Calculated properties

DFT (r2SCAN) gives the recoil ejection of OH from the surface of trigonal α-quartz SiO2 (0001), bare and siloxane-reconstructed, then loaded with HCl at 3.5 per square nanometre (kick along the outward normal to the group OH as a whole, which has 1 O-Si bond to the surface and whose O lies 0.72 Å below the highest atom, 1.44 nm² cell at 0 K) a length of its O-Si bond to the surface (before the kick) of 1.61 Å, a O-H bond length within the group (before the kick) of 0.96 Å, a total Bader charge of the group (before the kick) of -0.78 e, a Bader charge of the kicked O (before the kick) of -1.45 e and a mean Bader charge of the Si bonded to it (before the kick) of 3.23 e.